First-principles data

crystal & case & method & remark & result \\
\hline
N_O defect in melt-quenched amorphous InGaZnO$_{4}$ (quench rate: 3 K/ps) & O site, originally CN = 3 with r(O–Ga) = 1.89, 1.89, 1.92 Å & DFT (r2SCAN) & a learned potential made the glass; not checked against measurements, and a related check on crystals missed; the RPA puts such levels lower in energy; one site in one model; includes a lasting rearrangement of the glass & (-/+) transition level below the conduction band 0.66 eV \\
reaction SiH$_{2}$(OH)-SiF$_{3}$ + F⁻ (Si-Si cleavage, aqueous, Si cluster model) & 3 additional explicit H₂O, etchant at 1 mol L⁻¹, associative reaction path & DLPNO-CCSD(T)/CBS//B3LYP-D4 plus ωB97M-V/SMD solvation & this method missed its lab check; no saddle was found, so a constrained structure stands in for it; in ωB97M-V/SMD it lies below a neighboring minimum, so is no barrier from that side & free energy of the Si–O bond-forming transition state TS3 relative to the isolated reactants at 25 °C 7.3 kJ/mol \\